Calculated properties

Q: What does DFT (r2SCAN) give for YZrZn2(110) surface [P4/mmm, No. 123] (7.2-Å-thick slab)?
A: The E_vac − EF is 3.65 eV.

Task: estimate the DFT (r2SCAN) result for the (11-20) surface of InSnSb [P3m1] (4.3 Å film).
Answer: mean density of states in a window of roughly ±0.2 eV centred on EF 0.198 states/eV per atom